{"formula": "interstitial H near the interface of Si3N4 on Si(001)", "case": "0.4 Å into the amorphous Si3N4 from interface 1, bonded to 1 N at charge +1, bonded to 1 Si at charge -1", "xc": "hybrid DFT (HSE06)", "remark": "one site in one model; its rebonding leaves an atom further out short of a bond; this method missed its lab check", "isotropic Si-29 hyperfine coupling of the atom with the most spin (charge state 0) [MHz]": -276.9}
{"formula": "Si monovacancy near the interface between SiO2 and Si(111)", "case": "site with 4 bonded Si neighbours, 4.9 Å into Si from interface 1", "xc": "hybrid DFT (HSE06)", "remark": "one site in one model; this method missed its lab check", "isotropic Si-29 hyperfine coupling of the atom with the most spin (charge state +1) [MHz]": -188.2}
{"formula": "interstitial H near the interface of SiO2 on the polar faces of 4H-SiC (model 3)", "case": "1.7 Å into the 4H-SiC from interface 1, the Si face, (0001), of 4H-SiC against SiO2, bonded to 1 C at charge +1, bonded to 3 Si at charge -1", "xc": "hybrid DFT (HSE06)", "remark": "one site in one model; this method missed its lab check", "isotropic Si-29 hyperfine coupling of the atom with the most spin (charge state 0) [MHz]": -358.6}